DFT results

Crystal  Symmetry  System  Theory  Remark  Result
monoclinic hafnia  -  N-N pair (N_{O}–N_{O}), first O site 4-coordinate by Hf, mean 2.20 Å, second O site 4-coordinate by Hf, mean 2.20 Å, spin-only moments 0 μB (charge 0) and 1 μB (charge -1), charge 0 in a higher-lying local minimum  r2SCAN  one charge is never the lowest (negative U); a lower electronic state was found; the carrier changes its orbital on the way; from an extrapolated curve; such barriers missed their lab check, and real ones can be far lower  classical electron-capture energy barrier from the crossing of the configuration-coordinate curves, initial charge 0 0.01 eV
α-quartz silica  -  F-H pair (F_{O}–H_{i}), overall spin moment 1 μB when the defect charge is +1, 0 μB when it is 0  HISS  one charge is never the lowest (negative U); one vibration describes it poorly; such barriers missed their lab check, and real ones can be far lower  classical electron-capture energy barrier from the crossing of the configuration-coordinate curves, initial charge +1 2.37 eV
4H-silicon carbide  -  Mg-Ti pair (Mg_{Si}–Ti_{Si}), kk configuration on Si sites, total magnetic moment 1 μ_B for q = -1 and 0 μ_B for q = -2  r2SCAN  from an extrapolated curve; such barriers missed their lab check, and real ones can be far lower  classical hole trapping barrier from configuration-coordinate potential energy curves, defect charge -2 before capture 0.61 eV
α-aluminum oxide  R-3c  F-vacancy pair (F_{O}–V_{O}), total magnetization (μB): 0 for q = +1, 1 for q = 0, metastable minimum for q = +1  DD-r2SCAN  from an extrapolated curve; such barriers missed their lab check, and real ones can be far lower  classical electron-capture energy barrier from the crossing of the configuration-coordinate curves, initial charge +1 0.05 eV